Formula & Symmetry & System & Theory & Remark & Total magnetic moment per atom [μB/atom] \\
\hline
MnCoSe$_2$ & P$\bar{4}$m2, tetragonal & nanosheet, 4 ML & r2SCAN+rVV10 & doubtful: the run may have ended in a false, metastable or unconverged electronic or spin state & 1.43 \\